With r²SCAN with HSE06's shift, we obtain for amorphous B53Ca20Si18Al9 oxide (remark: a learned potential made the glass) a calculated band gap energy by the Tauc method of 6.912 eV and a refractive index n at λ = 633 nm of 1.574.